DFT results

Formula	Symmetry	Theory	Remark	Calculated band gap [eV]
monoclinic Lu2GaAlO6	P2_1/c	DFT-r2SCAN	-	5.70
orthorhombic SiH2Br2	Fdd2	DFT-HSE06	-	5.84
rhombohedral AgCoF3	R-3	r2SCAN+U	-	1.73
monoclinic NbI3Br	C2/m	DFT-HSE06	-	1.41
hexagonal KTlTe	P6_3/mmc	DFT-HSE06	-	1.67
orthorhombic Zr2NiZnB2	Amm2	DFT-r2SCAN	-	0.00
tetragonal Sr2Ca3N10	I4/mmm	DFT-r2SCAN	-	0.00
rhombohedral Nb8Sb	R-3	DFT-PBE	-	0.00
double perovskite La2MgMnO6	-	r2SCAN+U	-	2.96
orthorhombic dysprosium manganite	Pnma	DFT-r2SCAN	4f levels left out	0.93
trigonal Lu2Ge2As2Se3	P-3m1	HSE06 with spin-orbit coupling	-	0.55
Rb5I3BrCl	Imm2	DFT-HSE06	-	4.87